DFT results

optB88-vdW//rev-vdW-DF2 run on the reaction C2H5* → C2H4* + H* on Si-terminated TiSi(210) (axes b < c < a) (remark: not checked against measurements) finished: surface reaction energy ΔE, each adsorbate in its own cell = 0.34 eV
HSE06 run on O-deficient site (V_O) with added H close to the a-HfO2/a-In2O3 interface, 6.5 Å deep in a-In2O3, measured from interface 1 (remark: one site in one model; the passivant doesn't stay bonded at the defect; its depth differs with its charge) finished: net spin moment of the cell at charge +3 = 0.00 μB, distance from the H atom to its nearest bonded neighbor, O, in the +3 charge state = 0.983 Å, Q(H) from IAO analysis, charge state +3 = 0.38 e